Calculated properties

WNbS3Se in P3m1 / r2SCAN+D3(BJ)-ATM / ΔHf: -1.04 eV atom⁻¹
AgNi₂Ca₅ in I4/mcm / GGA-PBE / ΔHf: -0.19 eV atom⁻¹